DFT results

MoS6Se2W3 (space group Imm2, orthorhombic), under biaxial strain of +2% in the (010) plane, other dimensions fixed / PBE+D3(BJ) / electron effective mass: 0.53 m0
aluminum orthoniobate (space group P-4m2, tetragonal), 12 GPa / PBEsol (remark: doubtful) / electron effective mass: 0.71 m0
ordered Ge0.75Si0.25O2 (space group C2, monoclinic), under biaxial strain of +1.6% in the (010) plane, other dimensions fixed / PBE / electron effective mass: 0.53 m0
titanium orthosilicate (space group Cmmm, orthorhombic), under biaxial strain of +1.5% in the (010) plane, other dimensions fixed / LDA / electron effective mass: 0.76 m0
ordered Mg0.4Zn0.6O (space group R3m, rhombohedral) / PBE / electron effective mass: 0.23 m0
Al2LaLuO6 (space group I-42m, tetragonal), -1% [110] uniaxial strain / PBE / electron effective mass: 0.74 m0
InGa4As5 (space group R3m), at 4 GPa / PBEsol (remark: doubtful: the gap is so narrow that the bands may be inverted) / electron effective mass: 0.03 m0
Ba3O8SrZr2 (space group Amm2, orthorhombic) / PBE (remark: doubtful) / electron effective mass: 0.54 m0
AsMnNa (space group P4/nmm, tetragonal), (110) plane strained biaxially by -2.4% / PBE (remark: doubtful: the gap is so narrow that the bands may be inverted) / electron effective mass: 1.61 m0
ordered Cd0.8Hg0.2S (space group Cm, monoclinic) / PBEsol / electron effective mass: 0.08 m0
beta-sodium acid sulfate, [100], [010] shear strain component = +3.6% / PBE / electron effective mass: 0.56 m0
Mg3SeTe2 (space group Imm2, orthorhombic) / PBE / electron effective mass: 0.18 m0
Mo3S6Se2W (space group P-6m2, hexagonal), +0.75% [11-20] uniaxial strain / GFN1-xTB (tight binding) / electron effective mass: 0.81 m0
Ca2ClF3 (space group R3m, rhombohedral) / PBE / electron effective mass: 0.56 m0
P4Si2Sr3 (space group C2/c, monoclinic), at the lattice parameters of Sr3Si2As4 / LDA / electron effective mass: 0.43 m0
AlAs2Ga2P (space group I-4m2, tetragonal) / TPSS / electron effective mass: 0.09 m0
CdF4Pb (space group P4/mmm, tetragonal), +3% strain along [110], no Poisson relaxation / GLLB-SC / electron effective mass: 0.61 m0
N8Si5Zr (space group Pm, monoclinic) / GLLB-SC / electron effective mass: 1.13 m0
CaP2Zn2 (space group P-3m1, trigonal), (0001) plane strained biaxially by +2% / PBEsol+D3(BJ) / electron effective mass: 0.32 m0
ordered GeS0.5Se0.5 (space group Pmn21, orthorhombic), (010) plane strained biaxially by -1.6% / rev-vdW-DF2 / electron effective mass: 0.28 m0
sulvanite-type copper tantalum selenide (space group P-43m, cubic) / PBE / electron effective mass: 1.11 m0
Cs2Pb2Cl3Br3 (space group P-4m2), at 4 GPa / PBE+D3(BJ) / electron effective mass: 0.28 m0
lead(II) zirconate (space group P4mm, tetragonal) / PBEsol / electron effective mass: 0.33 m0
CsSrBr3 (space group Pnma), -2.25% uniaxial strain along [010] / PBEsol / electron effective mass: 0.34 m0
InGaAl2O6 (space group Cm) / LDA / electron effective mass: 0.30 m0
InGa3Al2P6 (space group Cm), +2.4% biaxial strain in the (100) plane / PBE / electron effective mass: 0.12 m0
lutetium orthoaluminate (space group P63/mmc, hexagonal) / PBE+D3(BJ) / electron effective mass: 0.37 m0
CdHgMgSe3 (space group P3m1, trigonal), (11-20) plane strained biaxially by +0.8% / PBEsol+D3(BJ) / electron effective mass: 0.05 m0
defect chalcopyrite CdGa2Te4 (space group I-4), -1% biaxial strain in the (100) plane / PBEsol (remark: doubtful) / electron effective mass: 0.30 m0
C2LiO6P (space group R32, rhombohedral) / PBE / electron effective mass: 2.10 m0
As8Li16OTa2 (space group R-3, rhombohedral) / PBEsol / electron effective mass: 0.50 m0
AlO6ScY2 (space group R3, rhombohedral) / PBE / electron effective mass: 2.08 m0